DFT results

According to r2SCAN-D4/SMD//B3LYP-D4, the breaking of the germanium–oxygen bond of Ge(OH)3-OSiH3, a cluster mimicking the oxide formed from SiGe, by the F⁻ ion in water (4 further explicit waters, etchant at 1 mol/L, associative path) (remark: this method missed its lab check) has a Gibbs energy barrier at 25 °C (largest rise from the reactants or any minimum reached first) of 50.7 kJ/mol and a log10 of the Eyring rate per bond in s⁻¹ (25 °C, 1 mol/L of etchant) of 3.9. At the r2SCAN-D4/SMD//B3LYP-D4 level, the aqueous cleavage of the Al-O bond of Al(OH)2(H2O)-OAl(OH)2(H2O) (a cluster model of Al2O3) by H2PO4⁻ (3 further explicit waters, etchant at 1 mol/L, a path on which the metal first binds the new group) (remark: this method missed its lab check; the metal has fewer neighbors than in many solids, so may react far more easily than its film; the metal may hold too few waters; ωB97M-V's barriers on metals are below measured ones; forms with a further bridge, which can be much lower, were left out) shows a Gibbs energy barrier at 25 °C (largest rise from the reactants or any minimum reached first) of 29.8 kJ/mol and a log10 of the Eyring rate per bond in s⁻¹ (25 °C, 1 mol/L of etchant) of 7.6. At the PBE0-D3(BJ)/SMD//B3LYP-D4 level, neutral Si–Ge bond hydrolysis in Si(OH)3–Ge(GeH3)3 (SiGe cluster model) in water (3 further explicit waters, in pure water, an alternative to the lowest path found, associative path) (remark: this method missed its lab check; ωB97M-V's barriers for Ge and SiGe are far above those from measured etch rates) shows a Gibbs energy barrier at 25 °C (largest rise from the reactants or any minimum reached first) of 66.6 kJ/mol. According to r2SCAN-D4/SMD//B3LYP-D4, the aqueous cleavage of the Si-Si bond of Si(OH)3-SiH2CH3 (a cluster model of carbon-doped silicon) by F⁻ (3 further explicit waters, etchant at 1 mol/L, associative path) (remark: this method missed its lab check) has a Gibbs energy barrier at 25 °C (largest rise from the reactants or any minimum reached first) of 72.6 kJ/mol and a log10 of the Eyring rate per bond in s⁻¹ (25 °C, 1 mol/L of etchant) of 0.1. At the ωB97M-V/SMD//B3LYP-D4 level, Zr–N bond cleavage in ZrF3-NH2 (a cluster model of an oxidized zirconium nitride surface) by HF2⁻ in aqueous solution (3 further explicit waters, etchant at 1 mol/L, a path on which the metal first binds the new group) (remark: this method missed its lab check; the metal has fewer neighbors than in many solids, so may react far more easily than its film; the metal may hold too few waters; ωB97M-V's barriers on metals are below measured ones) shows a Gibbs energy barrier at 25 °C (largest rise from the reactants or any minimum reached first) of 42.8 kJ/mol and a log10 of the Eyring rate per bond in s⁻¹ (25 °C, 1 mol/L of etchant) of 5.3. At the r2SCAN-D4/SMD//B3LYP-D4 level, the oxidation reaction between H2SO5(aq) and the silicon-carbon bond of Si(OSiH3)2(OH)-CH3 (cluster representation of a low-permittivity organosilicate) (3 further explicit waters, etchant at 1 mol/L, its parts already together, multistep oxidation) (remark: this method missed its lab check; B3LYP-D4 and ωB97M-V disagree, so the saddle may be misplaced) shows a Gibbs energy barrier at 25 °C (largest rise from the reactants or any minimum reached first) of 110.2 kJ/mol and a log10 of the Eyring rate per bond in s⁻¹ (25 °C, 1 mol/L of preassociated etchant) of -6.5. According to ωB97M-V/SMD//B3LYP-D4, the acid-hydrolytic rupture of the Si–N linkage of SiF3-NHSiF3 (a molecular model of silicon nitride) by H3O⁺ in aqueous media (3 further explicit waters, etchant at 1 mol/L, associative path) (remark: this method missed its lab check; probably too high, as the hydronium must stay beside the bond; ωB97M-V's Si-N barriers are far below those from measured etch rates) has a Gibbs energy barrier at 25 °C (largest rise from the reactants or any minimum reached first) of 49.6 kJ/mol, a log10 of the Eyring rate per bond in s⁻¹ (25 °C, 1 mol/L of etchant) of 4.1 and a log10 of the second-order Eyring rate constant per bond in L mol⁻¹ s⁻¹ (25 °C, dilute limit) of 4.1. According to LC-ωPBE-D3(BJ)/SMD//B3LYP-D4, the bond-cleaving attack of water, assisted by NH3, on the Si–N bond of the SiON cluster model Si(OSiH3)2(NH2)-NHSiH3 in the aqueous phase (3 further explicit waters, etchant at 1 mol/L, an alternative to the lowest path found, associative path) (remark: this method missed its lab check; ωB97M-V's Si-N barriers are far below those from measured etch rates) has a Gibbs energy barrier at 25 °C (largest rise from the reactants or any minimum reached first) of 52.0 kJ/mol. According to PBE0-D3(BJ)/SMD//B3LYP-D4, neutral Si–O bond hydrolysis in Si(OH)F2–OSiH3 (SiO2 cluster model) in water (6 further explicit waters, in pure water, an alternative to the lowest path found, associative path) (remark: this method missed its lab check) has a Gibbs energy barrier at 25 °C (largest rise from the reactants or any minimum reached first) of 36.1 kJ/mol. At the r2SCAN-D4/SMD//B3LYP-D4 level, Si–N bond cleavage in the silicon nitride cluster model Si(NH2)(OH)2-NHSiH3 by two HF molecules in aqueous solution (3 further explicit waters, etchant at 1 mol/L, its parts already together, associative path) (remark: this method missed its lab check; probably overstates the barrier, as another protonated group would leave first; ωB97M-V's Si-N barriers are far below those from measured etch rates) shows a Gibbs energy barrier at 25 °C (largest rise from the reactants or any minimum reached first) of 24.1 kJ/mol and a log10 of the Eyring rate per bond in s⁻¹ (25 °C, 1 mol/L of preassociated etchant) of 8.6. At the ωB97M-V/C-PCM//B3LYP-D4 level, H2PO4⁻-induced splitting of Ti(OH)3-OTi(OH)3 (TiO2 model cluster) at its Ti–O bond under aqueous conditions (3 further explicit waters, etchant at 1 mol/L, an alternative to the lowest path found, a path on which the metal first binds the new group) (remark: this method missed its lab check; the metal has fewer neighbors than in many solids, so may react far more easily than its film; the metal may hold too few waters; ωB97M-V's barriers on metals are below measured ones; forms with a further bridge, which can be much lower, were left out) shows a Gibbs energy barrier at 25 °C (largest rise from the reactants or any minimum reached first) of 60.9 kJ/mol. At the ωB97M-V/SMD//B3LYP-D4 level, the aqueous cleavage of the Ge-Ge bond of Ge(OH)3-GeH3 (a cluster model of germanium) by HF with H3O⁺ (3 further explicit waters, etchant at 1 mol/L, its parts already together, associative path) (remark: this method missed its lab check; ωB97M-V's barriers for Ge and SiGe are far above those from measured etch rates) shows a Gibbs energy barrier at 25 °C (largest rise from the reactants or any minimum reached first) of 175.8 kJ/mol and a log10 of the Eyring rate per bond in s⁻¹ (25 °C, 1 mol/L of preassociated etchant) of -18.0. At the ωB97M-V/C-PCM//B3LYP-D4 level, the aqueous cleavage of the In-O bond of In(OH)F(H2O)-OIn(OH)2(H2O) (a cluster model of In2O3) by HCl (3 further explicit waters, etchant at 1 mol/L, its parts already together, a path on which the metal first binds the new group) (remark: this method missed its lab check; the metal has fewer neighbors than in many solids, so may react far more easily than its film; the metal may hold too few waters; ωB97M-V's barriers on metals are below measured ones; forms with a further bridge, which can be much lower, were left out) shows a Gibbs energy barrier at 25 °C (largest rise from the reactants or any minimum reached first) of 44.1 kJ/mol and a log10 of the Eyring rate per bond in s⁻¹ (25 °C, 1 mol/L of preassociated etchant) of 5.1. At the ωB97M-V/SMD//B3LYP-D4 level, the aqueous cleavage of the Si-N bond of SiF3-N(SiH3)2 (a cluster model of silicon nitride) by F⁻ (2 further explicit waters, etchant at 1 mol/L, associative path) (remark: this method missed its lab check; ωB97M-V's Si-N barriers are far below those from measured etch rates) shows a Gibbs energy barrier at 25 °C (largest rise from the reactants or any minimum reached first) of 59.1 kJ/mol and a log10 of the Eyring rate per bond in s⁻¹ (25 °C, 1 mol/L of etchant) of 2.4. According to LC-ωPBE-D3(BJ)/SMD//B3LYP-D4, aqueous Si-N bond cleavage of Si(NH2)2-NH in the Si(NH2)2NH(SiH2NH)3 ring (silicon nitride cluster model) by HF with H3O⁺ (3 further explicit waters, etchant at 1 mol/L, its parts already together, associative path) (remark: this method missed its lab check; another path, with a much lower barrier, may be taken instead; ωB97M-V's Si-N barriers are far below those from measured etch rates) has a Gibbs energy barrier at 25 °C (largest rise from the reactants or any minimum reached first) of 51.5 kJ/mol and a log10 of the Eyring rate per bond in s⁻¹ (25 °C, 1 mol/L of preassociated etchant) of 3.8. At the ωB97M-V/C-PCM//B3LYP-D4 level, the aqueous cleavage of the B-N bond of B(NH2)2-NHB(NH2)2 (a cluster model of boron nitride) by water (helped by H3PO4) (3 further explicit waters, etchant at 1 mol/L, a second alternative to the lowest path found, associative path) (remark: this method missed its lab check) shows a Gibbs energy barrier at 25 °C (largest rise from the reactants or any minimum reached first) of 73.2 kJ/mol. At the ωB97M-V/SMD//B3LYP-D4 level, the aqueous cleavage of the Si-O bond of Si(CH3)2-O in the ring Si(CH3)2O(SiH2O)3 (a cluster model of a low-k organosilicate) by HF (3 further explicit waters, etchant at 1 mol/L, associative path) (remark: this method missed its lab check) shows a Gibbs energy barrier at 25 °C (largest rise from the reactants or any minimum reached first) of 95.3 kJ/mol, a log10 of the Eyring rate per bond in s⁻¹ (25 °C, 1 mol/L of etchant) of -3.9 and a log10 of the second-order Eyring rate constant per bond in L mol⁻¹ s⁻¹ (25 °C, dilute limit) of -3.9. At the PBE0-D3(BJ)/SMD//B3LYP-D4 level, the aqueous cleavage of the Si-O bond of Si(OSiH3)(OH)F-OSiH3 (a cluster model of SiO2) by HF with H3PO4 (3 further explicit waters, etchant at 1 mol/L, its parts already together, associative path) (remark: this method missed its lab check) shows a Gibbs energy barrier at 25 °C (largest rise from the reactants or any minimum reached first) of 41.8 kJ/mol and a log10 of the Eyring rate per bond in s⁻¹ (25 °C, 1 mol/L of preassociated etchant) of 5.5. According to ωB97M-V/C-PCM//B3LYP-D4, the MoO2(OH)-NHMoO2OH + HF reaction in water (Mo–N cleavage, cluster model of an oxidized Mo nitride surface) (3 further explicit waters, etchant at 1 mol/L, a path on which the metal first binds the new group) (remark: this method missed its lab check; the metal has fewer neighbors than in many solids, so may react far more easily than its film; the metal may hold too few waters; ωB97M-V's barriers on metals are below measured ones; forms with a further bridge, which can be much lower, were left out) has a Gibbs energy barrier at 25 °C (largest rise from the reactants or any minimum reached first) of 18.4 kJ/mol and a log10 of the Eyring rate per bond in s⁻¹ (25 °C, 1 mol/L of etchant) of 9.6. According to ωB97M-V/C-PCM//B3LYP-D4, the aqueous cleavage of the Si-Si bond of SiH(OSiH3)(SiH3)-SiH3 (a cluster model of silicon's native oxide) by F⁻ with NH4⁺ (3 further explicit waters, etchant at 1 mol/L, its parts already together, an alternative to the lowest path found, direct path with no adduct) (remark: this method missed its lab check) has a Gibbs energy barrier at 25 °C (largest rise from the reactants or any minimum reached first) of 76.3 kJ/mol. At the r2SCAN-D4/SMD//B3LYP-D4 level, the aqueous oxidation of the Ge-Si bond of Ge(OH)2F-SiH3 (a cluster model of SiGe) by HO2⁻ (3 further explicit waters, etchant at 1 mol/L, an alternative to the lowest path found, multistep oxidation) (remark: this method missed its lab check; rough, as a constrained structure stands in for a saddle; ωB97M-V's barriers for Ge and SiGe are far above those from measured etch rates) shows a Gibbs energy barrier at 25 °C (largest rise from the reactants or any minimum reached first) of 38.6 kJ/mol. According to ωB97M-V/C-PCM//B3LYP-D4, the aqueous cleavage of the Si-Ge bond of Si(SiH3)2(OH)-GeH3 (a cluster model of SiGe) by F⁻ (3 further explicit waters, etchant at 1 mol/L, associative path) (remark: this method missed its lab check; a lower path may exist; ωB97M-V's barriers for Ge and SiGe are far above those from measured etch rates) has a Gibbs energy barrier at 25 °C (largest rise from the reactants or any minimum reached first) of 37.7 kJ/mol and a log10 of the Eyring rate per bond in s⁻¹ (25 °C, 1 mol/L of etchant) of 6.2. At the ωB97M-V/SMD//B3LYP-D4 level, HF attack on an In(OH)2(H2O)-AsH2 cluster representing InAs with In–As bond rupture in aqueous medium (2 further explicit waters, etchant at 1 mol/L, an alternative to the lowest path found, a path on which the metal first binds the new group) (remark: this method missed its lab check; rough, as a constrained structure stands in for a saddle; the metal has fewer neighbors than in many solids, so may react far more easily than its film; the metal may hold too few waters; ωB97M-V's barriers on metals are below measured ones) shows a Gibbs energy barrier at 25 °C (largest rise from the reactants or any minimum reached first) of 103.2 kJ/mol. According to ωB97M-V/SMD//B3LYP-D4, the aqueous cleavage of the Si-O bond of SiH2(GeH3)-OH (a cluster model of SiGe) by water (3 further explicit waters, in pure water, associative path) (remark: this method missed its lab check) has a Gibbs energy barrier at 25 °C (largest rise from the reactants or any minimum reached first) of 93.5 kJ/mol and a log10 of the Eyring rate per bond in s⁻¹ (25 °C, in pure water) of -3.6. According to r2SCAN-D4/SMD//B3LYP-D4, the aqueous cleavage of the Si-Ge bond of SiH2-Ge on an edge of a ten-atom cage cut from silicon and capped with H, as on a (100) face, with Si elsewhere (a cluster model of SiGe) by OH⁻ (3 further explicit waters, etchant at 1 mol/L, direct path with no adduct) (remark: this method missed its lab check; ωB97M-V's barriers for Ge and SiGe are far above those from measured etch rates) has a Gibbs energy barrier at 25 °C (largest rise from the reactants or any minimum reached first) of 47.9 kJ/mol and a log10 of the Eyring rate per bond in s⁻¹ (25 °C, 1 mol/L of etchant) of 4.4. According to PBE0-D3(BJ)/SMD//B3LYP-D4, Sn–O bond cleavage in Sn(CH3)2(OH)-OSn(OH)2CH3 (tin-oxo photoresist cluster model) by HCl in aqueous solution (3 further explicit waters, etchant at 1 mol/L, its parts already together, a path on which the metal first binds the new group) (remark: this method missed its lab check; the vibrations don't confirm a saddle; a lower path may exist; the metal has fewer neighbors than in many solids, so may react far more easily than its film; the metal may hold too few waters; ωB97M-V's barriers on metals are below measured ones; forms with a further bridge, which can be much lower, were left out) has a Gibbs energy barrier at 25 °C (largest rise from the reactants or any minimum reached first) of 19.9 kJ/mol and a log10 of the Eyring rate per bond in s⁻¹ (25 °C, 1 mol/L of preassociated etchant) of 9.3. According to ωB97M-V/C-PCM//B3LYP-D4, the aqueous-phase reaction of HF2⁻ with Ge(GeH3)(OH)2-GeH3 (Ge cluster model) that breaks the Ge-Ge bond (4 further explicit waters, etchant at 1 mol/L, an alternative to the lowest path found, direct path with no adduct) (remark: this method missed its lab check; ωB97M-V's barriers for Ge and SiGe are far above those from measured etch rates) has a Gibbs energy barrier at 25 °C (largest rise from the reactants or any minimum reached first) of 111.9 kJ/mol. At the r2SCAN-D4/SMD//B3LYP-D4 level, the combined attack of HF and H3O⁺ on an In(OH)F(H2O)-OIn(OH)2(H2O) cluster representing In2O3 with In–O bond rupture in aqueous medium (3 further explicit waters, etchant at 1 mol/L, its parts already together, a path on which the metal first binds the new group) (remark: this method missed its lab check; a structure keeps a stray imaginary mode; the metal has fewer neighbors than in many solids, so may react far more easily than its film; the metal may hold too few waters; ωB97M-V's barriers on metals are below measured ones; forms with a further bridge, which can be much lower, were left out) shows a Gibbs energy barrier at 25 °C (largest rise from the reactants or any minimum reached first) of 49.8 kJ/mol and a log10 of the Eyring rate per bond in s⁻¹ (25 °C, 1 mol/L of preassociated etchant) of 4.1. According to r2SCAN-D4/SMD//B3LYP-D4, the breaking of the Zr-O bond in a cluster model of ZrO2, Zr(OH)F2-OZr(OH)3, by aqueous H2O2 along a pathway that preserves the latter's O-O bond (3 further explicit waters, etchant at 1 mol/L, a path on which the metal first binds the new group) (remark: this method missed its lab check; the metal has fewer neighbors than in many solids, so may react far more easily than its film; the metal may hold too few waters; ωB97M-V's barriers on metals are below measured ones; forms with a further bridge, which can be much lower, were left out) has a Gibbs energy barrier at 25 °C (largest rise from the reactants or any minimum reached first) of 57.5 kJ/mol and a log10 of the Eyring rate per bond in s⁻¹ (25 °C, 1 mol/L of etchant) of 2.7. According to LC-ωPBE-D3(BJ)/SMD//B3LYP-D4, the wet HF etch of the Si-O bond in Si(CH2CH2CF3)(CH3)2-OSiH3, a cluster representing a silylated oxide or low-k film (3 further explicit waters, etchant at 1 mol/L, associative path) (remark: this method missed its lab check) has a Gibbs energy barrier at 25 °C (largest rise from the reactants or any minimum reached first) of 111.5 kJ/mol and a log10 of the Eyring rate per bond in s⁻¹ (25 °C, 1 mol/L of etchant) of -6.7. According to ωB97M-V/SMD//B3LYP-D4, the aqueous cleavage of the Hf-O bond of Hf(OH)2F-OHf(OH)3 (a cluster model of HfO2) by H2O2 (keeping its O-O bond) (3 further explicit waters, etchant at 1 mol/L, a path on which the metal first binds the new group) (remark: this method missed its lab check; the metal has fewer neighbors than in many solids, so may react far more easily than its film; the metal may hold too few waters; ωB97M-V's barriers on metals are below measured ones; forms with a further bridge, which can be much lower, were left out) has a Gibbs energy barrier at 25 °C (largest rise from the reactants or any minimum reached first) of 64.5 kJ/mol and a log10 of the Eyring rate per bond in s⁻¹ (25 °C, 1 mol/L of etchant) of 1.5. At the ωB97M-V/SMD//B3LYP-D4 level, aqueous-phase Si–O bond breaking in the Si(OH)3-OB(OH)2 borosilicate-glass cluster model by HF and HCl (3 further explicit waters, etchant at 1 mol/L, its parts already together, an alternative to the lowest path found, associative path) (remark: this method missed its lab check) shows a Gibbs energy barrier at 25 °C (largest rise from the reactants or any minimum reached first) of 51.5 kJ/mol.